First-principles data

formula  symmetry  system  theory  result
Cs2Ge2Cl3Br3  Cm  +2.25% shear strain between [001] and [010]  DFT (LDA)  mean distance to the nearest neighbour 2.754 Å; shortest distance from Cs to its first shell of neighbours 3.577 Å; longest distance from Cs to its first shell of neighbours 3.881 Å
InSbAlAs₃  Imm2  in the InGaAlAs₃ lattice  DFT-PBEsol  mean distance to the nearest neighbour 2.472 Å; mean distance from the Sb site to its 4 nearest neighbours 2.652 Å
GaAl3As4  P2/m  +2% biaxial strain in the (100) plane, other dimensions held  DFT-PBE  mean distance to the nearest neighbour 2.679 Å; shortest distance from As to its first shell of neighbours 2.652 Å; longest distance from As to its first shell of neighbours 2.757 Å
GeSiN2O  Cm  +2% biaxial strain in the (001) plane, other dimensions held  DFT-PBEsol  mean distance to the nearest neighbour 1.724 Å; shortest distance from N to its first shell of neighbours 1.725 Å; longest distance from N to its first shell of neighbours 1.846 Å
HCrO₂  Pm  uniaxial ε_[001] = +2.4%, ε_⊥ = 0  DFT-PBEsol  mean distance to the nearest neighbour 1.385 Å; shortest distance from Cr to its first shell of neighbours 1.967 Å; longest distance from Cr to its first shell of neighbours 2.005 Å
Cs4ZnCl6  Im-3m  +3% uniaxial strain along [001], other dimensions held  DFT-PBEsol  mean distance to the nearest neighbour 2.826 Å; shortest distance from Cs to its first shell of neighbours 3.390 Å; longest distance from Cs to its first shell of neighbours 3.442 Å
Ge₄NBr₄Cl  -  two-dimensional (2D) nanosheet  DFT-PBEsol  mean distance to the nearest neighbour 2.253 Å; height between the outermost atoms 3.463 Å; lattice constant a 5.905 Å; lattice constant b 9.075 Å; mean distance from the Br site to its 2 nearest neighbours 2.676 Å
Ga4TeSeS2  P3m1  +1.5% biaxial strain in the (0001) plane, other dimensions held  rVV10  mean distance to the nearest neighbour 2.495 Å; shortest distance from S to its first shell of neighbours 2.450 Å; longest distance from S to its first shell of neighbours 2.454 Å